Calculated properties

With transition-state theory on RPBE with PBEsol's prefactor, we obtain for an individual Ta adatom on Pt(111) at +1.5% (tensile) in-plane biaxial strain (remark: not checked against measurements) a rate per path of hopping in the easiest direction (25 °C) of 2.4e+07 s⁻¹, a rate per path of hopping in the easiest direction (100 °C) of 2.6e+08 s⁻¹, a rate per path of hopping in the easiest direction (250 °C) of 3.9e+09 s⁻¹ and a rate per path of hopping in the easiest direction (400 °C) of 1.8e+10 s⁻¹.
With transition-state theory on PBEsol with r2SCAN+rVV10's prefactor, we obtain for a single manganese atom on the (111) face of gold (remark: the same calculation in r2SCAN+rVV10 missed its lab check on barriers; only a scale, as the barrier is under 3 kT) a rate per path of hopping in the easiest direction (100 °C) of 2e+11 s⁻¹, a rate per path of hopping in the easiest direction (250 °C) of 4.1e+11 s⁻¹ and a rate per path of hopping in the easiest direction (400 °C) of 6.1e+11 s⁻¹.
Calculations on a lone Co adatom on the Ge-alloyed Cu(111) surface, with Ge in 25% of top-layer sites with transition-state theory on r2SCAN+rVV10 (remark: not checked against measurements; the added element's arrangement is assumed; only a scale, as the barrier is under 3 kT) yield a rate per path of hopping in the easiest direction (25 °C) of 1.9e+11 s⁻¹, a rate per path of hopping in the easiest direction (100 °C) of 3e+11 s⁻¹, a rate per path of hopping in the easiest direction (250 °C) of 5.3e+11 s⁻¹ and a rate per path of hopping in the easiest direction (400 °C) of 7.3e+11 s⁻¹.
Calculations on one adsorbed Ag atom on a (0001)-oriented Ru substrate compressed by 1.5% along both in-plane directions with transition-state theory on PBEsol with r2SCAN+rVV10's prefactor (remark: not checked against measurements; only a scale, as the barrier is under 3 kT) yield a rate per path of hopping in the easiest direction (25 °C) of 7.5e+10 s⁻¹, a rate per path of hopping in the easiest direction (100 °C) of 1.3e+11 s⁻¹, a rate per path of hopping in the easiest direction (250 °C) of 2.4e+11 s⁻¹ and a rate per path of hopping in the easiest direction (400 °C) of 3.4e+11 s⁻¹.
With transition-state theory on r2SCAN+rVV10, we obtain for a single vanadium atom on the (110) face of tantalum (remark: this method missed its lab check on barriers) a rate per path of hopping in the easiest direction (25 °C) of 5.1e+07 s⁻¹, a rate per path of hopping in the easiest direction (100 °C) of 4.3e+08 s⁻¹, a rate per path of hopping in the easiest direction (250 °C) of 4.9e+09 s⁻¹ and a rate per path of hopping in the easiest direction (400 °C) of 1.9e+10 s⁻¹.